Relaxed structures from a DFT study of these cases:
- an O vacancy with added 2 F near the interface of amorphous HfO2 on amorphous Al2O3
- an O vacancy near the interface of amorphous HfO2 on amorphous Al2O3

They can include metastable forms and reference structures, such as a clean host or a free molecule. Learned potentials proposed many of the starting structures, and made any amorphous part.

A periodic cell (Al52F2Hf40O157, charge +2), relaxed in HSE06:
251
Lattice="11 0 0 0 11 0 0 0 23.3476" pbc="T T T"
Al 3.522 7.14 0.011
O 0.786 4.529 0.154
Hf 0.066 6.552 0.285
Hf 1.213 9.516 0.327
Hf 4.725 2.249 0.44
O 2.453 0.157 0.528
O 9.699 3.093 0.545
O 3.875 5.435 0.547
O 7.019 7.237 0.623
Hf 8.189 1.84 0.79
Hf 8.021 8.931 1.095
Hf 4.507 10.009 1.085
O 9.889 8.094 1.157
O 8.566 10.953 1.408
O 1.447 7.702 1.485
O 4.37 7.793 1.458
O 7.541 4.984 1.564
O 1.01 1.926 1.656
Hf 5.494 5.753 1.825
O 6.288 9.797 1.905
O 4.408 1.044 1.993
O 5.122 3.682 1.952
O 10.271 5.608 2.043
Hf 0.123 3.731 2.126
O 0.747 10.031 2.264
O 7.079 1.722 2.553
Hf 2.306 0.663 2.725
O 3.352 9.833 2.789
O 1.745 4.395 2.972
Hf 10.823 8.3 2.995
O 8.514 9.074 3.156
Hf 8.56 5.276 3.312
Hf 3.008 7.886 3.28
O 6.717 6.486 3.433
Hf 7.441 10.886 3.4
O 9.601 3.457 3.494
O 4.095 6.206 3.457
Hf 5.338 2.491 3.633
O 1.274 7.149 3.961
O 3.534 1.664 4.106
O 9.568 7.001 4.096
O 7.125 3.931 4.25
O 9.079 0.581 4.444
O 1.276 0.834 4.416
O 4.565 4.078 4.554
Hf 2.696 4.961 4.564
Hf 7.668 7.951 4.727
O 6.478 9.694 4.77
O 10.911 9.124 4.866
O 6.586 1.435 5.021
Hf 8.434 2.488 4.967
Hf 5.874 5.535 5.276
O 3.351 8.153 5.301
Hf 10.815 0.019 5.435
O 1.947 3.363 5.493
O 7.949 5.958 5.493
O 5.964 7.489 5.841
Hf 10.779 7.139 5.922
Hf 2.705 1.463 6.006
O 10.19 4.987 5.959
O 1.465 5.838 6.141
Hf 4.88 9.191 6.132
O 4.25 0.086 6.153
O 10.5 2.103 6.216
O 8.801 8.542 6.233
O 4.053 5.585 6.465
O 4.414 2.547 6.695
O 8.268 3.103 6.831
O 1.486 10.931 6.759
Hf 0.651 3.905 6.921
O 6.462 4.892 7.135
O 1.076 8.198 7.224
Hf 5.736 1.085 7.314
Hf 8.556 5.088 7.254
Hf 2.775 7.021 7.31
O 10.011 10.604 7.368
O 7.803 0.694 7.513
Hf 8.087 9.675 7.687
O 6.07 9.967 7.68
O 1.804 2.395 7.816
O 9.944 6.743 7.805
Hf 4.811 4.085 7.893
Hf 9.484 1.7 8.02
O 3.892 8.584 7.966
Hf 0.773 9.946 8.34
O 10.144 3.813 8.42
F 7.502 7.68 8.406
O 2.386 5.149 8.472
O 6.132 2.618 8.732
O 4.327 0.746 8.854
O 0.064 0.839 9.344
O 8.203 5.561 9.299
O 2.253 6.372 9.277
O 3.807 3.14 9.44
O 4.922 5.614 9.403
O 2.225 10.538 9.537
O 8.782 9.527 9.564
Hf 2.219 1.669 9.686
Hf 9.662 7.341 9.711
Hf 4.327 9.801 9.667
O 8.863 2.053 9.882
O 0.326 8.5 9.97
Hf 6.52 6.614 10.079
O 5.884 8.489 10.214
Hf 9.221 4.009 10.378
Hf 5.321 1.998 10.549
Hf 3.278 4.827 10.482
O 1.683 3.639 10.616
O 5.877 10.965 10.655
O 10.323 5.857 10.93
Hf 7.388 9.717 11.104
O 8.197 7.609 11.181
O 3.312 8.971 11.168
Hf 10.169 0.958 11.252
O 3.572 1.328 11.255
O 7.604 4.091 11.39
O 4.733 3.887 11.581
O 1.177 1.403 11.686
Hf 1.426 8.993 11.678
O 8.249 0.414 11.819
O 10.259 2.984 11.781
O 6.249 6.214 12.041
O 10.829 10.161 12.149
Al 0.978 3.242 12.166
F 3.047 6.025 12.158
Al 6.206 4.359 12.359
Al 10.715 6.095 12.649
O 6.327 2.233 12.665
Al 2.671 1.195 12.781
O 0.98 7.38 12.846
Al 7.488 7.177 12.936
O 7.218 9.006 12.992
O 0.709 4.749 13.129
Al 8.023 1.476 13.267
O 2.011 10.453 13.326
O 9.007 6.075 13.392
O 2.194 2.853 13.451
O 9.874 0.992 13.569
O 4.15 0.646 13.693
Al 2.632 6.642 13.763
Al 0.226 10.792 13.915
Al 5.531 1.592 14.131
O 6.598 4.564 14.062
O 3.355 8.208 14.1
O 8.651 2.931 14.181
Al 8.334 4.626 14.292
Al 3.555 10.02 14.333
O 6.968 0.529 14.429
O 4.329 5.868 14.449
Al 6.87 9.748 14.571
Al 1.479 4.071 14.726
O 6.786 7.238 14.718
Al 10.191 2.197 14.933
O 0.796 1.213 15.031
Al 4.872 7.561 14.975
O 5.209 9.431 15.035
Al 5.287 4.62 15.231
O 1.892 5.827 15.163
O 10.681 9.713 15.208
O 5.157 2.783 15.449
O 10.77 3.887 15.403
O 8.122 9.24 15.705
O 8.409 5.259 15.943
O 3.106 10.833 15.867
Al 8.133 7.41 15.962
Al 2.167 1.366 16.106
O 2.351 3.212 16.056
O 9.923 7.151 16.182
O 9.49 1.272 16.26
Al 9.245 10.468 16.399
Al 10.223 5.259 16.537
Al 0.008 8.529 16.497
O 4.297 7.34 16.648
O 5.783 4.909 16.947
Al 2.225 6.308 16.872
Al 5.475 2.425 17.226
O 1.583 7.995 17.172
Al 4.224 10.429 17.209
O 7.21 2.913 17.423
Al 7.559 4.738 17.437
O 5.323 0.747 17.529
O 0.665 5.625 17.463
O 7.305 7.159 17.524
Al 8.47 1.708 17.596
O 10.328 9.767 17.64
O 7.984 0.032 17.662
O 2.487 1.557 17.812
Al 2.514 3.407 17.84
Al 5.56 7.633 17.816
O 3.134 5.215 17.942
O 9.566 4.435 18.022
O 5.444 9.354 17.989
O 2.867 10.113 18.328
O 4.351 3.2 18.453
Al 4.825 5.009 18.509
Al 6.764 10.33 18.675
Al 2.036 8.678 18.752
O 1.135 3.591 18.973
O 9.146 2.062 19.15
Al 0.119 5.09 19.114
O 7.586 5.173 19.164
O 5.272 6.613 19.196
Al 7.978 7.029 19.309
Al 10.642 10.418 19.259
Al 2.602 0.558 19.362
O 7.562 8.905 19.465
O 0.787 0.688 19.6
Al 8.797 3.85 19.622
O 9.695 6.923 19.564
O 0.604 9.017 19.717
O 2.985 7.95 20.025
O 6.667 0.445 20.13
O 1.054 6.266 20.131
Al 0.916 2.372 20.231
O 5.296 4.459 20.301
O 2.679 2.053 20.351
O 9.396 10.763 20.414
Al 8.248 1.275 20.53
Al 3.919 3.25 20.466
Al 10.952 7.601 20.533
O 10.253 4.195 20.59
O 3.711 10.691 20.63
O 7.777 3.025 20.823
Al 2.65 6.355 20.887
Al 5.75 6.111 20.973
O 7.257 7.051 21.027
O 2.946 4.588 21.205
Al 7.226 8.796 21.187
Al 3.948 8.931 21.182
Al 5.262 0.313 21.293
O 5.02 2.262 21.475
O 5.629 9.403 21.506
Al 6.366 3.497 21.649
O 4.358 6.989 21.725
O 0.479 2.434 21.956
O 0.11 8.127 22.239
Al 9.533 10.643 22.167
O 8.515 1.059 22.298
Al 10.393 3.881 22.392
O 6.433 5.111 22.387
O 8.355 9.331 22.446
O 2.022 6.44 22.613
O 9.47 5.56 22.739
O 3.163 8.933 22.881
O 0.109 10.955 22.856
Al 2.55 4.579 22.983
O 5.205 0.349 23.073
Al 1.378 1.558 23.271
O 6.637 2.724 23.284
O 2.858 2.812 23.273
Al 7.799 5.769 23.304

A periodic cell (Al52F2Hf40O157, charge +1, net moment 1 μB), relaxed in HSE06:
251
Lattice="11 0 0 0 11 0 0 0 23.3476" pbc="T T T"
O 0.793 4.49 0.147
Al 3.374 7.135 0.058
Hf 0.1 6.529 0.226
Hf 4.727 2.253 0.444
Hf 1.211 9.48 0.355
O 2.443 0.14 0.535
O 9.708 3.074 0.53
O 3.809 5.426 0.563
O 7.154 7.244 0.607
Hf 8.202 1.827 0.806
Hf 4.559 9.98 1.005
Hf 8.135 8.916 1.111
O 10.101 8.182 1.152
O 1.703 7.599 1.291
O 4.466 7.771 1.378
O 8.609 10.949 1.425
O 7.569 4.967 1.57
O 1.001 1.896 1.658
Hf 5.491 5.749 1.785
O 6.35 9.777 1.82
O 4.447 1.066 1.992
O 5.133 3.695 1.952
Hf 0.144 3.727 2.127
O 10.327 5.663 2.052
O 0.886 9.863 2.344
O 7.107 1.723 2.595
Hf 2.329 0.632 2.722
O 3.46 9.859 2.689
O 1.756 4.301 3.013
Hf 10.921 8.109 3.071
Hf 3.12 7.9 3.157
O 8.508 9.009 3.158
Hf 8.546 5.253 3.337
O 4.172 6.199 3.429
O 6.751 6.485 3.429
Hf 7.417 10.847 3.363
O 9.612 3.458 3.508
Hf 5.321 2.522 3.654
O 1.451 6.978 3.776
O 3.49 1.695 4.094
O 9.601 6.943 4.168
O 7.127 3.93 4.262
O 9.037 0.49 4.397
O 1.24 0.803 4.4
O 4.524 4.099 4.575
Hf 2.638 5.072 4.572
Hf 7.66 7.94 4.746
O 6.479 9.694 4.765
O 10.971 8.999 4.898
Hf 8.463 2.422 4.977
O 6.54 1.463 5.083
O 3.386 8.339 5.071
Hf 5.847 5.552 5.258
Hf 10.778 10.959 5.423
O 7.946 5.949 5.541
O 1.905 3.488 5.603
O 5.95 7.505 5.839
Hf 2.621 1.5 5.985
O 4.188 0.108 6.146
O 10.292 1.919 6.124
Hf 10.66 7.155 6.115
Hf 4.818 9.2 6.098
O 10.235 5.051 6.156
O 1.461 6.011 6.167
O 8.786 8.531 6.274
O 3.997 5.681 6.444
O 4.321 2.551 6.668
O 1.439 10.922 6.75
O 8.262 3.126 6.835
O 6.39 4.874 7.103
Hf 5.705 1.117 7.242
Hf 0.824 4.134 7.173
Hf 8.489 5.052 7.321
O 1.025 8.18 7.387
O 9.979 10.561 7.388
O 7.786 0.726 7.533
Hf 2.71 6.952 7.576
Hf 8.037 9.711 7.709
O 6.027 10.017 7.679
O 1.666 2.341 7.821
Hf 4.691 4.119 7.818
O 3.85 8.611 7.927
Hf 9.479 1.744 8.026
O 9.831 6.751 7.958
O 2.297 5.038 8.378
Hf 0.731 9.976 8.355
O 10.152 3.816 8.488
F 7.477 7.662 8.454
O 6.061 2.652 8.656
O 4.255 0.79 8.837
O 4.822 5.717 9.269
O 10.979 0.854 9.376
O 3.726 3.179 9.389
O 8.002 5.42 9.411
O 8.685 9.587 9.593
Hf 4.289 9.845 9.614
O 2.177 10.566 9.575
Hf 2.173 1.701 9.699
O 2.394 6.786 9.679
Hf 9.6 7.441 9.813
O 8.752 2.143 9.915
O 0.216 8.602 10.018
Hf 6.402 6.657 10.052
O 5.824 8.544 10.197
Hf 5.258 2.037 10.447
Hf 3.208 4.915 10.399
Hf 9.204 4.039 10.468
O 5.82 0.017 10.625
O 1.652 3.675 10.623
O 10.288 5.928 10.965
Hf 7.297 9.774 11.128
O 8.118 7.684 11.212
O 3.317 9.011 11.161
Hf 10.13 0.956 11.276
O 3.543 1.415 11.258
O 4.905 3.975 11.342
O 1.162 1.409 11.692
Hf 1.431 9.019 11.66
O 8.206 0.443 11.848
O 10.277 2.951 11.783
O 7.984 4.258 12.014
O 6.237 6.213 12.002
Al 0.971 3.265 12.173
F 3.061 5.873 12.238
O 10.815 10.173 12.175
Al 6.255 4.338 12.369
O 6.314 2.313 12.659
Al 10.707 6.165 12.689
Al 2.653 1.217 12.775
O 1.035 7.4 12.845
Al 7.436 7.23 12.932
O 7.062 9.054 13.009
O 0.635 4.758 13.138
Al 8.013 1.505 13.303
O 2.006 10.457 13.303
O 2.203 2.891 13.437
O 9.015 6.265 13.457
O 9.848 0.992 13.589
O 4.146 0.657 13.668
Al 2.667 6.661 13.774
Al 0.218 10.799 13.918
Al 5.508 1.633 14.113
O 6.535 4.619 14.081
Al 8.301 4.625 14.063
O 3.424 8.238 14.078
O 8.617 2.916 14.278
Al 3.529 10.05 14.32
O 6.926 0.555 14.426
O 4.298 5.91 14.513
Al 6.827 9.775 14.623
Al 1.469 4.079 14.719
O 6.725 7.292 14.723
O 0.798 1.226 15.004
Al 10.175 2.196 14.955
Al 4.874 7.585 15.03
O 1.871 5.841 15.147
Al 5.262 4.647 15.249
O 5.169 9.519 15.219
O 10.702 9.706 15.212
O 5.115 2.819 15.421
O 10.791 3.857 15.405
O 8.136 9.226 15.67
O 8.401 5.263 15.84
O 3.051 10.83 15.838
Al 8.146 7.355 15.916
O 2.357 3.223 16.046
Al 2.165 1.367 16.094
O 9.937 7.136 16.184
O 9.508 1.235 16.278
Al 9.258 10.437 16.392
Al 10.197 5.233 16.481
Al 0.016 8.508 16.494
O 4.324 7.395 16.699
O 5.798 4.919 16.946
Al 2.182 6.267 16.873
Al 4.325 10.337 17.058
Al 5.457 2.418 17.179
O 1.587 7.96 17.156
O 5.277 0.75 17.39
O 7.196 2.883 17.374
Al 7.596 4.696 17.365
O 0.645 5.566 17.434
O 7.343 7.167 17.518
Al 8.444 1.674 17.579
O 10.331 9.737 17.64
O 7.988 10.989 17.66
O 2.476 1.565 17.795
Al 2.515 3.404 17.83
Al 5.609 7.637 17.845
O 3.151 5.212 17.929
O 9.533 4.388 17.956
O 5.524 9.357 18.039
O 2.954 10.079 18.25
O 4.369 3.199 18.45
Al 4.86 5.009 18.505
Al 2.102 8.667 18.709
Al 6.866 10.244 18.741
O 1.142 3.567 18.979
O 9.11 2.053 19.132
Al 0.11 5.067 19.094
O 7.59 5.139 19.111
O 5.303 6.606 19.216
Al 10.684 10.392 19.247
Al 2.679 0.516 19.292
Al 8.007 6.966 19.303
O 9.733 6.848 19.537
O 7.644 8.843 19.534
O 0.851 0.639 19.578
Al 8.791 3.834 19.595
O 0.651 8.987 19.672
O 1.105 6.242 20.045
O 3.029 7.927 19.989
O 6.704 0.419 20.127
Al 0.992 2.314 20.211
O 2.743 2.002 20.317
O 5.345 4.447 20.307
Al 3.971 3.217 20.422
O 9.444 10.779 20.401
Al 8.267 1.277 20.539
Al 0.003 7.564 20.476
O 10.241 4.202 20.566
O 3.767 10.643 20.587
Al 2.689 6.318 20.829
O 7.814 3.033 20.857
Al 5.735 6.095 21.009
O 7.284 6.972 21.044
O 2.985 4.542 21.158
Al 7.26 8.714 21.248
Al 3.979 8.886 21.176
Al 5.287 0.297 21.273
O 5.063 2.245 21.448
O 5.667 9.361 21.545
Al 6.384 3.488 21.665
O 4.335 6.965 21.743
O 0.496 2.407 21.922
Al 9.56 10.635 22.15
O 0.119 8.083 22.18
O 8.52 1.032 22.306
Al 10.4 3.85 22.365
O 8.422 9.303 22.446
O 6.399 5.096 22.453
O 1.988 6.357 22.503
O 9.491 5.529 22.732
O 3.152 8.932 22.845
Al 2.551 4.545 22.934
O 0.115 10.938 22.878
O 5.208 0.368 23.044
Al 1.372 1.529 23.272
O 6.649 2.704 23.297
O 2.858 2.783 23.251
Al 7.827 5.737 23.306

A periodic cell (Al52F2Hf40O157), relaxed in HSE06:
251
Lattice="11 0 0 0 11 0 0 0 23.3476" pbc="T T T"
Al 3.365 7.14 0.052
O 0.789 4.499 0.153
Hf 0.092 6.538 0.235
Hf 4.722 2.266 0.448
Hf 1.202 9.488 0.365
O 2.425 0.154 0.518
O 9.7 3.079 0.532
O 3.802 5.43 0.554
O 7.168 7.257 0.608
Hf 8.194 1.832 0.812
Hf 4.567 9.981 0.985
Hf 8.137 8.931 1.123
O 10.107 8.198 1.159
O 1.716 7.596 1.275
O 4.474 7.771 1.359
O 8.613 10.958 1.421
O 7.549 4.973 1.583
O 1.003 1.915 1.663
Hf 5.465 5.757 1.81
O 6.347 9.788 1.828
O 4.431 1.073 1.982
O 5.118 3.702 1.955
Hf 0.145 3.749 2.148
O 10.311 5.675 2.053
O 0.877 9.86 2.351
O 7.08 1.721 2.579
O 3.436 9.865 2.622
Hf 2.324 0.638 2.718
O 1.732 4.339 3.046
Hf 3.092 7.91 3.122
Hf 10.885 8.122 3.105
O 8.502 9.014 3.171
Hf 8.52 5.254 3.355
O 4.132 6.209 3.415
O 6.729 6.487 3.444
Hf 7.395 10.858 3.391
O 9.601 3.465 3.513
Hf 5.309 2.532 3.664
O 1.423 7.003 3.802
O 3.487 1.685 4.092
O 9.576 6.934 4.184
O 7.118 3.928 4.272
O 9.035 0.505 4.391
O 1.232 0.797 4.399
O 4.509 4.114 4.573
Hf 2.628 5.111 4.629
Hf 7.64 7.946 4.765
O 6.487 9.704 4.799
O 10.934 9.005 4.92
Hf 8.455 2.429 4.989
O 3.394 8.449 4.972
O 6.539 1.454 5.057
Hf 5.818 5.56 5.301
Hf 10.766 10.966 5.433
O 1.896 3.475 5.588
O 7.917 5.952 5.567
O 5.932 7.519 5.853
Hf 2.612 1.477 5.988
O 10.283 1.928 6.137
Hf 10.647 7.123 6.141
Hf 4.766 9.178 6.141
O 4.176 0.103 6.153
O 10.207 5.03 6.165
O 1.431 6.003 6.239
O 8.764 8.519 6.297
O 3.972 5.723 6.42
O 4.302 2.542 6.654
O 1.426 10.894 6.748
O 8.236 3.121 6.847
O 6.339 4.863 7.125
Hf 0.825 4.088 7.166
Hf 5.672 1.117 7.272
Hf 8.451 5.044 7.337
O 0.98 8.169 7.429
O 9.951 10.57 7.386
O 7.761 0.731 7.519
Hf 8.002 9.718 7.707
O 5.999 10.023 7.709
O 1.649 2.283 7.811
Hf 4.581 4.13 7.814
Hf 2.632 6.93 7.79
O 3.813 8.61 7.944
Hf 9.451 1.743 8.041
O 9.797 6.72 7.97
O 2.424 4.862 8.253
Hf 0.694 9.975 8.361
O 10.14 3.804 8.503
F 7.459 7.649 8.476
O 6.018 2.639 8.655
O 4.181 0.783 8.838
O 4.779 5.752 9.248
O 10.95 0.846 9.38
O 3.709 3.171 9.426
O 7.965 5.397 9.432
O 8.649 9.602 9.587
O 2.125 10.509 9.637
Hf 2.179 1.704 9.706
Hf 4.272 9.861 9.657
O 2.365 6.828 9.769
Hf 9.57 7.443 9.815
O 8.723 2.147 9.924
O 0.161 8.616 10.003
Hf 6.361 6.647 10.057
O 5.801 8.54 10.209
Hf 3.102 5.011 10.343
Hf 5.237 2.089 10.461
Hf 9.199 4.037 10.476
O 5.826 0.044 10.593
O 1.597 3.686 10.592
O 10.266 5.934 10.966
Hf 7.272 9.783 11.123
O 8.106 7.699 11.219
Hf 10.129 0.938 11.282
O 3.538 1.417 11.271
O 4.933 4.013 11.315
O 3.408 9.201 11.325
Hf 1.482 9.028 11.578
O 1.156 1.416 11.687
O 10.256 2.934 11.796
O 8.204 0.435 11.858
O 6.235 6.232 12.018
O 7.997 4.283 12.051
Al 0.956 3.271 12.159
O 10.848 10.161 12.161
F 3.053 5.816 12.274
Al 6.253 4.363 12.37
O 6.318 2.321 12.665
Al 10.713 6.191 12.679
Al 2.642 1.214 12.777
O 1.058 7.415 12.819
Al 7.437 7.248 12.932
O 7.048 9.067 13.015
O 0.611 4.764 13.131
Al 8.013 1.504 13.306
O 1.997 10.471 13.319
O 2.183 2.896 13.431
O 9.021 6.294 13.467
O 9.846 0.971 13.597
O 4.141 0.671 13.679
Al 2.651 6.674 13.759
Al 0.228 10.783 13.909
Al 8.307 4.625 14.035
Al 5.507 1.641 14.111
O 6.537 4.622 14.088
O 3.421 8.238 14.1
O 8.623 2.913 14.28
Al 3.52 10.053 14.304
O 6.923 0.561 14.435
O 4.294 5.912 14.531
Al 6.821 9.779 14.628
Al 1.463 4.085 14.706
O 6.718 7.302 14.731
O 0.795 1.225 15.008
Al 10.18 2.19 14.951
Al 4.866 7.584 15.036
O 1.86 5.849 15.139
O 5.165 9.528 15.235
O 10.7 9.705 15.216
Al 5.263 4.65 15.25
O 5.117 2.821 15.429
O 10.793 3.854 15.406
O 8.136 9.23 15.671
O 8.404 5.264 15.836
O 3.051 10.833 15.834
Al 8.146 7.354 15.91
O 2.357 3.229 16.037
Al 2.168 1.371 16.085
O 9.935 7.138 16.192
O 9.512 1.239 16.282
Al 9.261 10.441 16.388
Al 10.198 5.233 16.474
Al 0.012 8.51 16.496
O 4.315 7.4 16.708
O 5.801 4.926 16.948
Al 2.185 6.271 16.863
Al 4.328 10.333 17.042
Al 5.458 2.416 17.181
O 1.583 7.962 17.157
O 5.277 0.749 17.401
O 7.196 2.886 17.378
Al 7.597 4.701 17.36
O 0.648 5.565 17.428
O 7.343 7.175 17.517
Al 8.447 1.679 17.578
O 10.328 9.741 17.643
O 7.988 10.996 17.659
O 2.476 1.572 17.788
Al 2.512 3.409 17.821
Al 5.607 7.64 17.843
O 3.15 5.214 17.924
O 9.538 4.393 17.957
O 5.522 9.359 18.039
O 2.954 10.082 18.243
O 4.368 3.203 18.447
Al 4.859 5.013 18.502
Al 2.101 8.672 18.705
Al 6.86 10.255 18.736
O 1.142 3.569 18.977
O 9.113 2.059 19.132
Al 0.111 5.07 19.088
O 7.593 5.147 19.106
O 5.3 6.61 19.213
Al 10.682 10.397 19.25
Al 2.68 0.521 19.282
Al 8.005 6.978 19.299
O 9.729 6.861 19.536
O 7.642 8.858 19.533
O 0.851 0.643 19.574
Al 8.792 3.842 19.594
O 0.652 8.993 19.674
O 1.104 6.25 20.034
O 3.028 7.933 19.984
O 6.702 0.427 20.124
Al 0.992 2.317 20.211
O 2.743 2.005 20.312
O 5.341 4.455 20.303
Al 3.969 3.223 20.417
O 9.444 10.788 20.405
Al 8.265 1.284 20.538
Al 0.002 7.569 20.477
O 10.239 4.212 20.567
O 3.769 10.65 20.579
O 7.809 3.04 20.849
Al 2.687 6.323 20.823
Al 5.735 6.101 21.007
O 7.278 6.985 21.032
O 2.98 4.546 21.149
Al 7.257 8.724 21.248
Al 3.975 8.893 21.173
Al 5.285 0.31 21.268
O 5.062 2.253 21.439
O 5.662 9.368 21.55
Al 6.383 3.496 21.664
O 4.331 6.968 21.736
O 0.492 2.415 21.921
O 0.108 8.084 22.18
Al 9.547 10.644 22.157
O 8.508 1.042 22.304
Al 10.393 3.858 22.373
O 6.407 5.106 22.442
O 8.413 9.311 22.449
O 1.98 6.36 22.491
O 9.484 5.533 22.738
O 3.145 8.939 22.835
Al 2.543 4.553 22.929
O 0.1 10.941 22.884
O 5.21 0.383 23.037
O 2.854 2.792 23.244
Al 1.365 1.543 23.276
O 6.644 2.717 23.295
Al 7.821 5.739 23.324
